{"compound": "beta-Nb2N", "space_group": "No. 162", "system": "neutral O interstitial defect, 27-atom host supercell, N-rich regime", "method": "MACE-MPA-0 (machine-learned potential)", "defect formation energy [eV]": -2.0}
{"compound": "ordered Si0.5Ge0.5", "space_group": "No. 8", "system": "neutral missing Si atom (site 5 of 5), 30-atom host supercell, Si-rich regime", "method": "DFT (PBEsol)", "defect formation energy [eV]": 2.8}
{"compound": "Ge7Si5", "space_group": "No. 146", "system": "neutral missing Si atom (site 3 of 5), 24-atom host supercell, Ge-rich regime", "method": "optB86b-vdW", "remark": "doubtful: it includes the strain energy of another functional's geometry", "defect formation energy [eV]": 2.5}
{"compound": "rhombohedral B4C", "space_group": "R-3m", "system": "neutral B vacancy (next to 6 B), 30-atom cell, C-rich", "method": "DFT (PBE)", "remark": "doubtful: it includes the strain energy of another functional's geometry", "defect formation energy [eV]": 4.9}